DFT results

With DFT (r2SCAN), we obtain for Cr5Ge3 (I4/mcm) an average Cr Bader charge of 0.59 e and an average Ge Bader charge of -0.99 e.
Calculations on Pd9PtIn2 (P4/mmm) with DFT (r2SCAN) yield an In 5p orbital occupancy per atom of 1.9 and an occupied In 5p band centre relative to E_F of -3.69 eV.
Calculations on Mg3Pt4Ga4 (Immm) with DFT (r2SCAN) yield a real part ε_1 of the complex permittivity for 633 nm light of -12 and an ε_2 at 633 nm of 14.
With r2SCAN+U, we obtain for V(SeO3)2 (No. 14) a m_e* at 2° from a of 1.5 mₑ, an electron m* at 2° relative to the a–b plane normal of 2.7 mₑ and an effective electron mass in the b direction of 3.3 mₑ.
Calculations on C7H7N3OS (No. 2) with r2SCAN+rVV10 yield an average Bader volume of C of 8.4 Å3, an average Bader volume of H of 6.2 Å3, an average Bader volume of O of 18.0 Å3, an average Bader volume of N of 14.2 Å3 and an average Bader volume of S of 22.8 Å3.
With DFT (r2SCAN), we obtain for Y4Ni2C5 (No. 25) a real part ε_1 of the complex permittivity for 633 nm light of 4.0 and an ε_2 at 633 nm of 15.
Calculations on SrIrGa (No. 12) with DFT (r2SCAN) yield a nearest-neighbour Ir–Ga distance of 2.50 Å and a nearest-neighbour Sr–Ir distance of 3.21 Å.
With hybrid DFT (HSE06), we obtain for BiCo3O8 (No. 12) a size of the largest magnetic moment inside any cobalt atomic sphere of 1.03 μ_B.
Calculations on hafnium diarsenide (No. 140) with DFT (r2SCAN) yield an average Hf Bader charge of 1.78 e and an average As Bader charge of -0.89 e.
Calculations on LiTl3F6 (No. 225) with r2SCAN + spin-orbit coupling yield a SOC-induced valence-band spin splitting of 0.00 meV, a valence-band spin-splitting constant of 0.00 eV Å, a conduction-electron spin splitting of 0.00 meV and a coefficient α of the linear-in-k spin splitting in the conduction band of 0.00 eV Å.
With DFT (r2SCAN), we obtain for Y3Mg3Ir2Pd (P-62m) (remark: metallic, and in good metals electrons carry most of the heat) a bulk modulus divided by modulus of rigidity of 2.71, a speed of sound (longitudinal) of 4.30 km/s, a v_t of 2.14 km/s, a mean sound speed of 2.40 km/s, a characteristic Debye temperature Θ of 260 K and an amorphous limit of the lattice thermal conductivity of 0.63 W/m-K.
With r2SCAN+rVV10, we obtain for Na2Tl3InBr6 (C2/m) a Tl 6s orbital occupancy per atom of 1.9, a DOS-weighted average of E − E_VBM over occupied Tl 6s states of -4.54 eV, a Tl 6p orbital occupancy per atom of 0.8, an In 5s orbital occupancy per atom of 1.9, a DOS-weighted average of E − E_VBM over occupied In 5s states of -2.66 eV and an In 5p orbital occupancy per atom of 0.9.